Simulation summary

| compound | space group | method | result |
|---|---|---|---|
| KIr2ZnGe2 | P4/nmm | r²SCAN+rVV10 | volumetric mass density 8.75 g/cc; energy relative to competing phases 227 meV/atom; cohesive energy (E_coh) 4.42 eV/atom; electronic DOS g(E_F) 0.36 per eV per atom |
| Ba2CuRuO6 | P63/mmc | DFT (r2SCAN) | volumetric mass density 6.68 g/cc; cohesive energy (E_coh) 5.02 eV/atom |